Calculated properties

Compound, Case, Functional, "r(B-Si), bond formed, in the product geometry [Å]", "r(H-Si), bond formed, in the product geometry [Å]"
otherwise H-terminated Si(001)-(2×1) with rebonded SB steps, "reaction BH3(g) → BH2* + H* (dissociative adsorption) at two neighbouring rebonded atoms at a step's foot (bare Si and bare Si), 4.73 nm² cell", r2SCAN+rVV10, 1.92, 1.49